Compound & Symmetry & Case & Theory & Remark & Result \\
\hline
aqueous conversion of [Hf(C2H5O2)(OH)(H2O)6]²⁺ (dodecahedral, singlet, ligand bound by 1 alcohol O, protonated at alcohol O) to [Hf(C2H5O2)(OH)(H2O)4]²⁺ (octahedral, singlet, ligand bound by 1 alcohol O, protonated at alcohol O) & - & balanced by liquid water; ligand, in any protonation state: ethylene glycol & r2SCAN-D4/SMD//B3LYP-D4 with no outer waters & not checked against measurements & standard Gibbs energy change at 25 °C -2.4 kJ/mol \\
HfO2 & Pca21 & interstitial O next to interstitial O, charge 0, at a 3-fold site of O, C1 symmetry, local vibrational mode: the highest of 2, mainly a stretch of O-O & RPBE at r2SCAN's lattice & its lab check passed, but had no case like this & harmonic wavenumber 895 cm-1 \\
the reaction WBr* → W* + Br* on Si-terminated tetragonal WSi2(112) precovered with 14.5 Si per nm² & - & 1.24 nm² cell & r2SCAN+rVV10//rev-vdW-DF2 & the same calculation in rev-vdW-DF2 missed its lab check on clean surfaces' barriers; the surface itself rearranges; the layer rearranges into a lower form than its reference; the barrier may be too high, as the path starts above the reactants' lowest state; the search may have missed a lower arrangement of the layer & activation barrier from the adsorbed reactant 0.67 eV \\
intermediate in the gas-phase exchange of ligands between InH(CH3)2 and BH3 to give InH2(CH3) and BH2CH3 & - & spin singlet, original and newly formed bonds coexisting & ωB97X-D3(BJ) & - & entropy at 298 K and 1 bar relative to the separated reactants -151.1 J/(mol K); In-B distance (additional bond between the two reactants) 2.43 Å; In-B Mayer bond order (additional bond between the two reactants) 0.28; total Hirshfeld charge on the first reactant's atoms 0.30 e \\
Cl segregant at the Σ3 (112)[1-10] STGB in bcc W & - & 0.74 nm² per solute atom & RPBE & only its sign in r2SCAN was checked against measurements & Rice-Wang change in the work of separation per solute atom (negative if embrittling) (solute at its most stable site on either fracture surface) -6.73 eV \\
tetragonal HfO2:Sc,P (P42/nmc, 9.38% Sc and 9.38% P relative to all cations) & - & stress-free, Hf26Sc3P3O64 SQS supercell, one configuration & HSE06 on r2SCAN+rVV10 geometries & not checked against measurements; the tetragonal cell is distorted, and is tetragonal only on average & calculated band gap (counting any defect levels) 6.09 eV \\
alpha-quartz silicon dioxide & P3_221, no. 154 & pair made of K at an interstitial site and Mg on the Si site (K_i–Mg_Si), charge 0, spin 1/2, about C1 symmetry, nucleus: Si with 4 O at 1.60 to 1.63 Å, 1.63 Å from the atom with the most spin & DD-PBE0 on HSE06 geometries & HSE06, which gave the structure, may spread the hole too far; the isotropic part lacks core polarization & isotropic ²⁹Si hyperfine coupling a 29.7 MHz; axial ²⁹Si hyperfine coupling b (A∥ = a + 2b) -1.01 MHz \\
CO2* → CO* + O* on Ru(10-15) precovered with 8.9 × 10¹⁴ CO cm⁻² & - & lateral cell area: 1.35 nm² & optB88-vdW//rev-vdW-DF2 & not checked against measurements; the layer rearranges into a higher form than its reference, and a lower one may exist; the search may have missed a lower arrangement of the layer & reaction energy (each species adsorbed separately) -0.33 eV \\
baddeleyite (zirconium dioxide) & - & pair made of Ta on the Zr site and Sc on the Zr site (TaZr–ScZr), charge +1, spin 1/2, about C1 symmetry, nucleus: O with 1 Sc at 2.06 Å and 2 Zr at 2.07 to 2.12 Å, 2.84 Å from the atom with the most spin & HSE06 & - & principal ¹⁷O hyperfine value (smallest in size) -0.09 MHz; principal ¹⁷O hyperfine value (middle in size) 0.24 MHz; principal ¹⁷O hyperfine value (largest in size) -20.5 MHz; core-polarization part of the isotropic ¹⁷O hyperfine coupling 5.71 MHz \\
amorphous In-Ga-Zn oxide (In:Ga:Zn = 1:4:1) & - & O atom (bonded to 1 In and 2 Ga; 3.00 Å from the defect) at interstitial H (charge -1; as a hydroxyl; nearest metals Ga at 2.4 Å, Ga at 2.5 Å, Ga at 2.6 Å, Ga at 3.0 Å and In at 3.1 Å) & r2SCAN & such values missed their lab check; a learned potential made the glass; metals trap two of the electrons, and in HSE06 such forms are almost never as stable as charge +1 & quadrupole coupling C_Q of ¹⁷O 5.29 MHz; field-gradient asymmetry η 0.47 \\
gaseous InMe2(NHtBu) & - & name: (tert-butylamido)dimethylindium & binary-encounter-Bethe (BEB) theory on G0W0 levels//ωB97X-D3(BJ) & not checked against measurements & total electron-impact ionization cross section at 10 eV 0.435 Å²; total electron-impact ionization cross section at 12 eV 1.35 Å²; total electron-impact ionization cross section at 15 eV 4.00 Å²; total electron-impact ionization cross section at 20 eV 9.82 Å²; total electron-impact ionization cross section at 30 eV 18.0 Å²; total electron-impact ionization cross section at 50 eV 24.6 Å² \\
c-boron nitride & - & pair made of O on the N site and C on the B site (ON–CB), charge -1, spin 1/2, about Cs symmetry, nucleus: N with 4 B at 1.54 to 1.59 Å, 2.42 Å from the atom with the most spin & r2SCAN on HSE06 geometries & - & quadrupole coupling eQVzz/h of ¹⁴N -0.58 MHz; net spin on the atom (in its Voronoi cell) 0.016 electrons \\
MoOI* → MoI* + O* on the Mo/Si-terminated (110) surface of tetragonal MoSi2 & - & - & RPBE//rev-vdW-DF2 & this method puts whole depositions too far uphill & reaction energy (each species adsorbed separately) 0.84 eV \\
amorphous In-Ga-Zn oxide (In:Ga:Zn = 1:2:1) & - & O atom (bonded to 1 In, 1 Ga and 1 Zn; 3.67 Å from the defect) at interstitial H (charge -1; as H on metal; nearest metals In at 1.7 Å, Ga at 2.5 Å, Ga at 3.1 Å, Ga at 3.1 Å and In at 3.2 Å) & HSE06 on r2SCAN geometries & such values missed their lab check; a learned potential made the glass; usually not the lowest form at this charge & quadrupole coupling C_Q of ¹⁷O -5.01 MHz \\
wurtzite AlN & P63mc & Si on Al's site next to a vacancy of N, net spin 0 μB at charge 0 and 1 μB at charge -1 & HSE06 & such values missed their lab check & emission width at 0 K (hole capture at charge -1) 0.53 eV \\
aqueous [TiCl2(OH)3(H2O)]²⁻ & - & distorted octahedral, doublet & ωB97M-V/SMD//B3LYP-D4 with no outer waters & - & intrinsic atomic orbital charge on Ti 1.23 e; mean intrinsic atomic orbital charge per Cl ligand -0.75 e; mean intrinsic atomic orbital charge per hydroxide ligand -0.59 e; intrinsic atomic orbital charge on the water ligand 0.04 e; intrinsic atomic orbital charge on the most positive H 0.404 e; spin population on Ti 0.98 \\
Au at an Ti site in a-TiN & - & arithmetic mean over sites & PBEsol on r2SCAN geometries & not checked against measurements; a learned potential made the glass; some hops differ from the host atom's; some hops don't start from their lowest state; only 2 sites gave a value; sites were chosen for an easy hop of the host's atom & binding energy to a neighbouring Ti vacancy (positive if they attract) -0.10 eV \\
β-Si3N4 & P63/m & vacancy of N next to interstitial H, on the N site with 3 Si neighbours at a mean 1.73 Å, net spin 1 μB at charge +1 and 0 μB at charge 0, in a metastable form at charge +1 & HISS + one-dimensional multiphonon theory with HSE06 coupling & one charge is never the lowest (negative U); such values missed their lab check badly, and real capture can be far faster & direct multiphonon capture cross-section at 300 K (hole capture at charge 0) 5.8e-16 cm² \\
perovskite cell of 8 BaTiO3 units with co-substitution of 2 Ba by Na and 2 Ti by Nb & - & one quasirandom supercell, relaxed to zero stress, Cm, pseudocubic axes chosen so that a ≤ b ≤ c & r2SCAN+rVV10 & not checked against measurements; the cell is polar, so this may be a frozen ferroelectric's response; includes local shifts around the defects & ionic polarization from formal charges 22.1 μC/cm² \\
silicon & - & pair made of Ni at an interstitial site and Zn at a substitutional site (Ni_i–Zn_Si), charge -1, spin 1/2, about Cs symmetry, nucleus: Si with 1 Ni at 2.30 Å and 4 Si at 2.35 to 2.45 Å, 2.3 Å from the atom with the most spin & HSE06 & the isotropic part lacks core polarization & principal ²⁹Si hyperfine value (smallest in size) -1.77 MHz; principal ²⁹Si hyperfine value (middle in size) -2.06 MHz; principal ²⁹Si hyperfine value (largest in size) -30.1 MHz \\
interstitial H in amorphous In-Ga-Sn-Zn oxide (In:Ga:Sn:Zn = 2:1:1:2) & - & 145-atom sample no. 2, Fermi level at the conduction band minimum, against ½H2 & HSE06 & a learned potential made the glass; the activation energy is too high, to judge by measurements on In-Ga-Zn oxides & lowest formation energy plus long-range migration barrier (charge +1) 0.24 eV \\
reaction SiH3N(CH3)2* → N(CH3)2* + SiH3* on Si-terminated C54-TiSi2(111) precovered with 3.9 (Cp) per nm² & - & lateral cell area: 1.82 nm² & RPBE//rev-vdW-DF2 & the layer has a lower arrangement that the search missed; the surface itself rearranges; the layer rearranges into a higher form than its reference, and a lower one may exist; getting through the layer probably has a higher barrier & energy of the transition state relative to the gas-phase reactant 2.13 eV \\
orthorhombic PZO & - & Mo on the Zr site (MoZr), each chemical potential set to the energy per atom of the pure element & r2SCAN with HSE06 band edges & not checked against measurements & formation energy with Fermi level in mid gap 4.46 eV; most stable charge with Fermi level in mid gap 2 e \\
rearranged form of hydroxylated hexagonal La2O3(0001), with OH, after replacing 7.5 OH per nm² by Br & - & reaction OH(surface) + HBr(g) → Br(surface) + H2O(g), 1.20 nm² cell & HSE06//r2SCAN+rVV10 & not checked against measurements; a rebuilt layer, which a real surface needn't reach & mean reaction energy (from 5.0 per nm² up to this coverage) -0.96 eV \\
wurtzite ZnO & P63mc & S on O's site next to a vacancy of Zn, charge +1, spin 1/2, about C1 symmetry & PBEsol on HSE06 geometries & - & net spin on all the O atoms 0.47 electrons; net spin on all the S atoms 0.40 electrons; net spin on all the Zn atoms 0.12 electrons \\
magnesia & - & Co on the Mg site (CoMg), spin state with total moment 1 μB for defect charge +2 and 0 μB for defect charge +1 & HSE06 & the spin is unsure; such values missed their lab check & relaxation energy (charge +2, from the geometry of charge +1) 0.92 eV; Huang Rhys factor (charge +2, from the geometry of charge +1) 12; effective phonon energy (charge +2, along the +2/+1 configuration coordinate) 68 meV; relaxation energy (charge +1, from the geometry of charge +2) 0.96 eV; Huang Rhys factor (charge +1, from the geometry of charge +2) 13; effective phonon energy (charge +1, along the +2/+1 configuration coordinate) 69 meV \\
amorphous gallium-zinc oxide (5:1 Ga:Zn) & - & O atom (bonded to 3 Ga; to 3 Ga and 1 Zn without the defect; 3.48 Å from the defect) at interstitial H (charge -1; as a hydroxyl; nearest metals Zn at 2.2 Å, Ga at 2.6 Å, Ga at 2.7 Å, Ga at 2.8 Å and Ga at 2.9 Å) & HSE06 on r2SCAN geometries & such values missed their lab check; a learned potential made the glass; metals trap two of the electrons; includes a lasting rearrangement of the glass & quadrupole coupling C_Q of ¹⁷O 4.43 MHz \\
loss of the CF3C(O)CC(CF3)O ligand from Ir(CF3C(O)CC(CF3)O)* to the Ir(100) surface, leaving Ir* & - & - & r2SCAN+rVV10//rev-vdW-DF2 & the same calculation in rev-vdW-DF2 missed its lab check & activation barrier from the adsorbed reactant 1.08 eV \\
ordered Hf0.5Zr0.5O2 & Pc, no. 7 & pair made of Y on the Hf site and La on the Hf site (YHf–LaHf), polar orthorhombic phase, Hf and Zr in alternate (001) planes, charge -1, spin 1/2, about C1 symmetry, nucleus: O with 2 Hf at 2.05 to 2.14 Å and 1 Zr at 2.16 Å, 4.58 Å from the atom with the most spin & r2SCAN on HSE06 geometries & this charge is never the stable one; in a test radical the isotropic part was over 25% off the all-electron value & isotropic ¹⁷O hyperfine coupling a -5.93 MHz; axial ¹⁷O hyperfine coupling b (A∥ = a + 2b) -5.88 MHz \\
initially bare GaAs(110), after adsorbing 5.9 H per nm² & - & reaction 1/2 H2(g) → H(surface), 1.35 nm² cell & RPBE//r2SCAN+rVV10 & r2SCAN+rVV10 missed its lab check on metals & mean reaction energy (from zero up to this coverage) 0.04 eV; mean reaction energy (from 4.4 per nm² up to this coverage) 0.05 eV \\
first saddle point for aqueous H3PO4 etching of the Si-O bond of Si(CH3)(OH)2-OSiH3, modelling a low-k organosilicate & - & 4 further explicit waters, etchant at 1 mol/L, associative path; at this point: Si-O forms & B3LYP-D4/C-PCM & - & Si-O distance (bond to the leaving group) 1.679 Å; magnitude of the imaginary frequency 99 cm-1; Si-O distance (forming bond) 2.306 Å; angle between the forming bond and the bond to the leaving group 173 degrees \\
gallium and vanadium co-doped ZrO2, monoclinic P21/c polymorph, 3.12% and 3.12% of cation sites respectively & - & stress-free, Zr30GaVO64 SQS supercell, one configuration & HSE06 & not checked against measurements & mean optical permittivity 4.56 \\